DFT results

amorphous In-Ga-Zn oxide (In:Ga:Zn = 1:3:2), O atom (neighbours Zn at 1.97 Å (which has 4 O), In at 2.06 Å (4 O), In at 2.08 Å (5 O); 2.55 Å from the defect) at interstitial H (charge -1; as H on metal; nearest metals Ga at 1.5 Å, Zn at 2.5 Å, In at 2.5 Å, Ga at 3.0 Å and Zn at 3.4 Å) by HSE06 on r2SCAN geometries (remark: such values missed their lab check; a learned potential made the glass; usually not the lowest form at this charge) -> ¹⁷O quadrupole coupling constant (C_Q) 5.24 MHz, quadrupolar asymmetry 0.23
free-standing InSe monolayer with an Al adatom by rev-vdW-DF2 (remark: depends on the cell's size; the same atoms are lower as another defect; such values missed their lab check) -> (0/-1) thermodynamic transition level above the valence band edge 2.12 eV, (0/-1) thermodynamic transition level below the conduction band edge -0.65 eV, vacuum-aligned ε(0/-1) -4.04 eV
random diamond-cubic Si0.167Ge0.833 alloy by r2SCAN -> unit cell parameter a 5.635 Å, Ge-Ge bond length (average) 2.454 Å, mean Ge-Si bond distance 2.413 Å, Si-Si bond length (average) 2.372 Å
SiH<sub>3</sub>Cl adsorbate on the (0001) surface of α-quartz SiO<sub>2</sub> with a geminal silanol coverage of 9.7 per nm², associative (non-dissociative) adsorption at 0.70 nm⁻² by r2SCAN+rVV10 -> E<sub>def</sub>(surface) 0.01 eV, ΔE<sub>def</sub> of the adsorbate 0.00 eV, interaction energy between the distorted adsorbate and distorted surface -0.32 eV, change in nonlocal dispersion energy on adsorption -0.17 eV, adsorption-induced change in zero-point energy 0.03 eV, harmonic wavenumber of the highest-frequency adsorbate mode 2266 cm-1
Ca<sub>3</sub>Ti<sub>2</sub>O<sub>7</sub> member of the Ruddlesden-Popper homologous series, (001) film at -2% biaxial strain, space group Cmc21 by HSE06 on r2SCAN+rVV10 geometries (remark: not checked against measurements) -> calculated band gap 4.2 eV
amorphous In-Zn oxide (In:Zn = 1:3), O atom (bonded to 1 In and 3 Zn; 3.25 Å from the defect) at interstitial H (charge -1; as H on metal; nearest metals Zn at 1.7 Å, Zn at 1.8 Å, Zn at 2.5 Å, Zn at 2.6 Å and Zn at 3.0 Å) by r2SCAN (remark: not checked against measurements; a learned potential made the glass; usually not the lowest form at this charge; includes a lasting rearrangement of the glass; without the cell's charged background, about 0.2 eV higher per unit of positive charge; with the core hole its sign may differ) -> initial-state oxygen 1s core-electron binding energy minus its mean value in the film without defects 0.27 eV, defect-induced initial-state shift in the O 1s binding energy of the same atom -0.17 eV
clean Ge(001)-(2×1), reaction C (adatom) + Ge (top layer) → C (top layer) + Ge (adatom) (an adatom's exchange into the top layer), 2.56 nm² surface cell by RPBE//r2SCAN+rVV10 (remark: not checked against measurements) -> transition-state energy relative to an intermediate 0.03 eV, reverse activation energy from an intermediate 1.00 eV, overall energy barrier (largest rise from any state to a later one) 0.18 eV
amorphous indium gallium zinc oxide with an atomic ratio of In:Ga:Zn = 2:1:2, Ga atom (bonded to 4 O; to 5 O without the defect; 2.54 Å from the defect) at an O vacancy holding one H (charge -1; as H on metal; the missing O was bonded to 2 In, 1 Ga and 1 Zn; nearest metals Zn at 1.9 Å, In at 2.0 Å, In at 2.5 Å, Ga at 2.6 Å and Zn at 3.2 Å) by LAK on r2SCAN geometries (remark: such values missed their lab check; a learned potential made the glass; metals trap two of the electrons, and in HSE06 such forms are almost never as stable as charge +1) -> ⁷¹Ga quadrupolar coupling constant C_Q -22.5 MHz
(Ge_Si + H) near the a-SiO<sub>2</sub>/a-InGaZnO<sub>4</sub> interface (model 2), 2.5 Å deep in a-SiO<sub>2</sub>, measured from interface 1 by HISS (remark: one site in one model; not checked against measurements) -> passivation reaction energy referenced to H<sub>2</sub> molecules, with the Fermi level at mid-gap of amorphous InGaZnO<sub>4</sub> (negative = exothermic) -1.57 eV
alpha-gallium(III) nitride, Co interstitial (Co<sub>i</sub>), spin magnetic moments of 3 and 2 μB in charge states +2 and +1, respectively by DD-r2SCAN -> (+2/+1) thermodynamic transition level above the valence band edge 1.34 eV, (+2/+1) thermodynamic transition level below the conduction band edge 2.35 eV
initially bare monoclinic ZrO2(-111), after adsorbing 5.3 HBr per nm², reaction HBr(g) → HBr(surface, split or whole), 1.33 nm² cell by (RPA+rSE)@PBEsol//r2SCAN+rVV10 (remark: not checked against measurements; a rebuilt layer, which a real surface needn't reach; rSE may overbind here) -> mean energy of reaction for building up this coverage from zero -1.62 eV
HBr on amorphous HfO<sub>2</sub> with fluorine at 6.7 per nm², associative (non-dissociative) adsorption at 0.84 nm⁻² by ωB97M-V//r2SCAN+rVV10 (remark: not checked against measurements; one small patch, and a learned potential made the glass; the surface is metastable, as it has a lower form; at best metastable, as a reacted form is lower in r2SCAN+rVV10; a bond of the surface opens) -> adsorption energy E<sub>ads</sub> (negative = exothermic) -0.47 eV